{"compound": "zinc-blende ZnSe", "space_group": "F-43m", "system": "As on Se's site, charge -1", "method": "hybrid DFT (HSE06)", "on-site force constant of As (in any direction) [eV/Å²]": 12.2}
{"compound": "beta-gallium oxide", "space_group": "C2/m, monoclinic", "system": "As interstitial (As_{i}), charge +5", "method": "DFT (r2SCAN)", "on-site force constant of As (softest direction) [eV/Å²]": 31.3, "on-site force constant of As (intermediate direction) [eV/Å²]": 32.1, "on-site force constant of As (stiffest direction) [eV/Å²]": 44.1}
{"compound": "wurtzite beryllium oxide", "space_group": "P63mc, hexagonal", "system": "As replacing O (AsO), neutral, 1 unpaired electron", "method": "DFT (r2SCAN)", "on-site force constant of As (softest direction) [eV/Å²]": 19.0, "on-site force constant of As (intermediate direction) [eV/Å²]": 24.1, "on-site force constant of As (stiffest direction) [eV/Å²]": 27.3}